With diffusion Monte Carlo on cohesion (with LDA's fixed nodes), we obtain for Ba(OH)Br in Pnma an atomisation energy per atom calculated with diffusion QMC of 4.35 eV per atom.